We ran DFT-HSE06 on a La_Zr center in zirconium orthogermanate (space group I4_1/a) (1 out of 4) and found that its theoretical maximum bandgap in the neighbourhood of the Fermi energy is 4.277 eV, its theoretical E_LUMO − E_HOMO is 1.087 eV, its M_tot per cell is 1 μB and its largest single-site spin moment (m_max) is 0.403 μB.
We ran r2SCAN+D3(BJ) on a sheet of ZnAs2F12 (space group P-1) (1 layer) and found that its theoretical smallest valence-to-conduction band gap at the same k-point is 5.595 eV.